Calculated properties

Task: estimate the DFT (PBEsol) result for the (010) surface of Hg3ZnSe2Te2 (Cm) (4.4 Å film).
Answer: electron affinity 3.84 eV

Task: estimate the DFT-LDA result for trigonal Al2GaP2As (11-20) (P3m1, No. 156) (thickness t = 7.9 Å).
Answer: electron affinity 4.34 eV

Q: What does PBE+D3 give for the (0001) surface of corundum-type In2O3 (R-3c) (9.7 Å film)?
A: The electron affinity is 5.32 eV.
Experimentally, In2O3 (Ia-3) has an electron affinity of 4.5 eV.

Q: What does DFT-LDA give for monoclinic GeSiO4 (001) (P2_1, No. 4) (thickness t = 7.0 Å)?
A: The electron affinity is 4.99 eV.

Task: estimate the rVV10 result for a nanosheet of monoclinic InGaSe2 (Cm, No. 8) (1 ML) (remark: doubtful).
Answer: electron affinity 4.00 eV

Task: estimate the DFT (PBEsol) result for a nanosheet of SbGaSe2Te (remark: doubtful).
Answer: electron affinity 4.38 eV

Task: estimate the PBE+D3(BJ) result for a nanosheet of monoclinic Sn4SSe7 (Pm, No. 6) (1 ML) (remark: doubtful).
Answer: electron affinity 5.24 eV

Q: What does DFT (PBEsol) give for rutile tin dioxide (110) (P4_2/mnm, No. 136) (thickness t = 16.8 Å)?
A: The electron affinity is 6.70 eV.
Experiment gives SnO2 (P42/mnm) an electron affinity of 4.5 eV.

Task: estimate the revPBE+D3(BJ) result for the (010) surface of SnGeSi (Cm) (8.3 Å film, hydrogen-capped).
Answer: electron affinity 3.36 eV

Task: estimate the HSE06 hybrid DFT result for the (110) face of cubic HfSiO4 (hafnium silicate) (F-43m, No. 216) (thickness t = 11.7 Å).
Answer: electron affinity 4.48 eV

Task: estimate the HSE06 hybrid DFT result for rhombohedral MgCd2Zn2Te5 (11-20) (R3m, No. 160) (thickness t = 4.5 Å).
Answer: electron affinity 2.93 eV

Q: What does B3LYP give for monoclinic In2Ga2AlP5 (010) (Cm, No. 8) (thickness t = 7.9 Å)?
A: The electron affinity is 3.46 eV.

Task: estimate the DFT (PBE) result for the (110) surface of tetragonal SiS2 (I-42d) (9.7 Å film).
Answer: electron affinity 4.28 eV

Task: estimate the MS2 result for a nanosheet of Ga8Se5TeS2 (remark: doubtful).
Answer: electron affinity 3.59 eV

Q: What does DFT (PBEsol) give for orthorhombic Cd2SSe (010) (Pmc2_1, No. 26) (thickness t = 21.9 Å)?
A: The electron affinity is 4.79 eV.

Task: estimate the DFT (PBEsol) result for trigonal MgBe2As2 (11-20) (P-3m1, No. 164) (thickness t = 7.5 Å).
Answer: electron affinity 3.78 eV

Task: estimate the DFT (PBE) result for a (100) thin film of Ga2PAs (~8 Å slab cut parallel to {11-20} of the hexagonal parent structure, with Sb occupying the outermost As sites).
Answer: electron affinity 3.76 eV

Task: estimate the PBE0@PBE result for the (0001) face of rhombohedral Al2S3 (aluminum sulfide) (R-3c, No. 167) (thickness t = 5.4 Å).
Answer: electron affinity 3.30 eV

Q: What does PBE+D3(BJ) give for the (11-20) surface of Ga3Al2PAs4 (R3m) (8.1 Å film)?
A: The electron affinity is 3.93 eV.

Task: estimate the DFT (PBEsol) result for monoclinic Ge2SiN4 (010) (P2_1/m, No. 11) (thickness t = 4.5 Å).
Answer: electron affinity 5.53 eV

Task: estimate the DFT (PBEsol) result for the (010) surface of monoclinic Ga2S3 (Cc) (13.1 Å film).
Answer: electron affinity 4.49 eV

Task: estimate the SCAN result for a sheet of 4H-SnS2 (P63mc) (2 layers).
Answer: electron affinity 5.31 eV
In the lab, SnS2 (P-3m1) shows an electron affinity of 4.16 eV (single crystal, 300 K, slight surface contamination, possible band bending, XPS and IPES).

Q: What does DFT (PBE) give for trigonal SiGe (11-20) (P-3m1, No. 164) (5.9 Å layer with hydrogen surface passivation)?
A: The electron affinity is 3.15 eV.

Task: estimate the DFT (PBEsol) result for N-phase sodium niobate (11-20) (thickness t = 8.2 Å).
Answer: electron affinity 4.30 eV

Task: estimate the DFT (PBE) result for thallium indium disulfide-II (11-20) (thickness t = 7.7 Å).
Answer: electron affinity 4.43 eV

Q: What does DFT (PBEsol) give for a (110) thin film of ZnSe (zinc selenide) (thickness t ≈ 10 Å)?
A: The electron affinity is 3.86 eV.

Q: What does PBEsol+D3(BJ) give for rhombohedral MgZnO2 (11-20) (R-3m, No. 166) (thickness t = 8.9 Å)?
A: The electron affinity is 3.56 eV.

Q: What does r²SCAN+D3(BJ) give for orthorhombic In5P3Sb2 (100) (Imm2, No. 44) (thickness t = 8.6 Å)?
A: The electron affinity is 3.79 eV.

Q: What does DFT (PBE) give for monoclinic Sn7S2Se5 (110) (C2/m, No. 12) (thickness t = 8.1 Å)?
A: The electron affinity is 4.06 eV.

Task: estimate the r²SCAN+D3(BJ) result for a nanosheet of monoclinic BiSbS3 (Cm, No. 8) (layer count 2) (remark: doubtful).
Answer: electron affinity 5.21 eV

Task: estimate the HSE06@PBE result for rhombohedral GaAlO3 (0001) (R-3, No. 148) (thickness t = 8.8 Å).
Answer: electron affinity 2.44 eV

Q: What does DFT (PBEsol) give for a neutral Zr antisite on the Hf site (Zr_Hf) (next to 5 S and 1 Se) in a sheet of Hf2ZrS3Se3 (27 atoms per supercell)?
A: The electron affinity is 5.18 eV.